Simulation summary

HSE06 gives the point defect As_Ge (site 1 of 3) in Sn3Ge3Si10 (Cm) (sublattice concentration 1/6) (remark: doubtful: it includes the strain energy of another functional's geometry) a substitution energy of 0.38 eV. r2SCAN gives the point defect Hg_Zn in zinc arsenide (ZnAs2) (P4_32_12) (sublattice concentration 1/16) a substitution energy of 0.91 eV. r2SCAN+SOC gives the point defect Ca_Mg in MgSc3Ir2 intermetallic (P4/mmm) (sublattice concentration 1/4) a substitution energy of 0.73 eV. PBEsol predicts that the point defect I_Se in cesium cobalt selenide (CsCo2Se2) (I4/mmm) (sublattice concentration 1/10) has a substitution energy of 1.09 eV. LDA gives P substituting for Sn in Sr2SnO4 (P42/ncm) (1 in 4) (remark: doubtful: it includes the strain energy of another functional's geometry) a substitution energy of 0.17 eV. SevenNet-l3i5 (machine-learned potential) predicts that Au substituting for Ga (site 1 of 2) in hexagonal Ga2S3 (P61) (1 in 12) has a substitution energy of 2.74 eV. r2SCAN gives Pt substituting for B in wurtzite BP (P63mc) (1 in 36) (remark: doubtful) a substitution energy of 3.32 eV. r2SCAN+SOC predicts that Mo substituting for Al (site 3 of 3) in WAl5 (P6322) (1 in 30) (remark: doubtful: it includes the strain energy of another functional's geometry) has a substitution energy of 0.67 eV. r2SCAN gives the point defect Zr_Pt (site 1 of 3) in platinum sulfide (PtS) (P4_2/m) (sublattice concentration 1/16) a substitution energy of -1.68 eV. optPBE-vdW gives the point defect Sb_As (3-fold site) in barium strontium indium arsenide (Ba2SrIn2As4) (P-1) (sublattice concentration 1/16) (remark: doubtful: it includes the strain energy of another functional's geometry) a substitution energy of 0.32 eV. optPBE-vdW predicts that Zn substituting for Si in YCuSi (P63/mmc) (1 in 8) (remark: doubtful: it includes the strain energy of another functional's geometry) has a substitution energy of 1.16 eV. r2SCAN gives the point defect Mn_Fe in lithium iron aluminum oxide (LiFeAl2O6) (C2/m) (sublattice concentration 1/5) (remark: not the ground state; doubtful: two programs disagree under PBEsol) a substitution energy of -0.92 eV. TM gives V substituting for Ti in Ti2Pt9In (P4/mmm) (1 in 4) (remark: doubtful: it includes the strain energy of another functional's geometry) a substitution energy of 1.78 eV. PBEsol predicts that Pb substituting for Mn in L12 MnPt3 (Pm-3m) (1 in 8) (remark: doubtful) has a substitution energy of 1.36 eV. r2SCAN+SOC predicts that the point defect Ge_Bi in anti-Ruddlesden–Popper Ca4Bi2O (sublattice concentration 1/10) (remark: doubtful) has a substitution energy of 1.20 eV. PET-OMat-S (machine-learned potential) predicts that the point defect Pb_In in Hf6FeIn2 intermetallic (P-62m) (sublattice concentration 1/6) has a substitution energy of 0.16 eV. PBEsol gives the point defect Co_Cu in CuInSiTe4 (I-4) (sublattice concentration 1/5) a substitution energy of 1.05 eV. HSE06 gives the point defect Zn_Au in cesium gold arsenide (Cs5AuAs2) (R-3m) (sublattice concentration 1/4) (remark: doubtful: it includes the strain energy of another functional's geometry) a substitution energy of 1.03 eV. rVV10 gives the point defect Cd_As (6-fold site) in monoclinic As2Te3 (sublattice concentration 1/12) (remark: doubtful: it relaxed to a cell whose proportions differ from the given one's by over 8%) a substitution energy of -0.13 eV. PBEsol predicts that Ti substituting for Hf in Hf2CoAl8 (P4/mmm) (1 in 8) has a substitution energy of 0.12 eV. LDA gives the point defect O_N (next to 2 Ga and 2 In) in indium gallium nitride (InGa3N4) (Pmm2) (sublattice concentration 1/16) (remark: doubtful: it includes the strain energy of another functional's geometry) a substitution energy of -1.51 eV. PBEsol+D3(BJ) gives the point defect Sr_Rb in rubidium silver carbide (RbAgC2) (P4/mmm) (sublattice concentration 1/8) (remark: doubtful: it includes the strain energy of another functional's geometry) a substitution energy of -0.82 eV. r2SCAN+SOC gives the point defect Bi_Sb in Ti6CSb (R-3) (sublattice concentration 1/4) (remark: doubtful: it includes the strain energy of another functional's geometry) a substitution energy of 1.14 eV. optPBE-vdW predicts that Al substituting for In in HfRuRhIn (F-43m) (1 in 8) (remark: doubtful: it includes the strain energy of another functional's geometry) has a substitution energy of -1.21 eV.